Computed values

RPBE run on zinc-blende AlP (F-43m), -4.5% uniaxial strain along [110] (remark: without LO-TO splitting) finished: maximum zone-center phonon frequency (no LO-TO splitting) = 436 cm-1 [measured: unstrained AlP (F-43m): zone-centre TO phonon = 54.6 meV (300 K)]
r2SCAN run on Co2OS (P-6m2), at 10 gigapascals (remark: without LO-TO splitting) finished: maximum zone-center phonon frequency (no LO-TO splitting) = 446 cm-1
r2SCAN run on TiN, uniaxially strained by +1.5% along [111] (remark: without LO-TO splitting) finished: maximum zone-center phonon frequency (no LO-TO splitting) = 516 cm-1
rigid-ion Morse (force field) run on BaSrZr2O6 (Pm) (remark: doubtful; without LO-TO splitting) finished: maximum zone-center phonon frequency (no LO-TO splitting) = 897 cm-1
PBEsol run on Lu2Si2O7 (Fd-3m), fixed Lu2Ti2O7 cell (remark: without LO-TO splitting) finished: maximum zone-center phonon frequency (no LO-TO splitting) = 638 cm-1
SevenNet-0 (machine-learned potential) run on VS2, 2D slab, uniaxial ΔL/L_0 = +0.75% along the in-plane direction orthogonal to a shortest lattice vector (remark: without LO-TO splitting) finished: maximum zone-center phonon frequency (no LO-TO splitting) = 345 cm-1
MACE-MPA-0+D3(BJ) (machine-learned potential) run on ZrS3 (P21/m), -1% equibiaxial strain in (001) (remark: without LO-TO splitting) finished: maximum zone-center phonon frequency (no LO-TO splitting) = 490 cm-1 [measured: unstrained ZrS3 (P21/m): highest zone-centre phonon = 530 cm⁻¹ (298 K, Ag mode, Raman)]
PW91 run on CoAgZn2 (P4/mmm) (remark: without LO-TO splitting) finished: maximum zone-center phonon frequency (no LO-TO splitting) = 224 cm-1
PET-OMat-S (machine-learned potential) run on TaRhCo2 (P4/mmm), -0.75% equibiaxial strain in (100) (remark: without LO-TO splitting) finished: maximum zone-center phonon frequency (no LO-TO splitting) = 250 cm-1
PBE run on Al3SbAs2 (P3m1), +4.5% shear, axes [11-20] and [1-100] (remark: without LO-TO splitting) finished: maximum zone-center phonon frequency (no LO-TO splitting) = 358 cm-1
GFN1-xTB (tight binding) run on Ga5AlN6 (Cm) (remark: without LO-TO splitting) finished: maximum zone-center phonon frequency (no LO-TO splitting) = 511 cm-1
PET-MAD-S 1.6 (machine-learned potential) run on SnSiTe, 2D slab (remark: without LO-TO splitting) finished: maximum zone-center phonon frequency (no LO-TO splitting) = 185 cm-1